## reaction AlH(acac)* → Al(acac)* + H* on Ir(111), acac: acetylacetonate
rev-vdW-DF2 results
remark: this method puts whole depositions too far uphill
reaction energy at infinite separation of the adsorbed species: 0.07 eV